transition-state theory on r2SCAN+rVV10 predicts that the reaction AlEt3 → C6H14Al* + H* (by C-H scission; AlEt3 = triethylaluminium) at a full inhibitor layer of butanethiol (bound by BuSH → C4H9S* + ½ H2; 6.1 per nm²) on clean Cu(111) surface (supercell area 1.48 nm², p_gas = 10 Pa) (remark: not checked against measurements; a surface atom is drawn up, over an unknown barrier; from a constrained structure, not a true saddle; with estimated vibrations) has a log10 of the prefactor of the reaction from the adsorbed state in s⁻¹ at 250 °C of 12.5 and a log10 of the first-order rate constant for reaction of the adsorbed species, in s⁻¹, at 250 °C of -15.6.
transition-state theory on r2SCAN+rVV10 gives the reaction O-H* + Ru(tmm)(CO)3 → O-Ru(CO)3(tmm·H)* (Ru(tmm)(CO)3 = tricarbonyl(trimethylenemethane)ruthenium) at a full inhibitor layer of butanethiol (bound by BuSH → C4H9S* + H*; 0.7 per nm²) on dried amorphous SiO2, with strained, exposed Si and 1.4 free OH per nm² (1.45 nm² cell, gas at 10 Pa) (remark: not checked against measurements; from a constrained structure, not a true saddle; one patch of a glass that a learned potential made; the slab has a lower form; the true top may be higher; with estimated vibrations) a log10 of the prefactor of the reaction from the adsorbed state in s⁻¹ at 250 °C of 12.6 and a log kb (base 10, backward reaction, s⁻¹) at 250 °C of 0.3.